With revPBE+D3, we obtain for barium copper sulfur fluoride (P4/nmm) a formation energy of -2.06 eV/atom.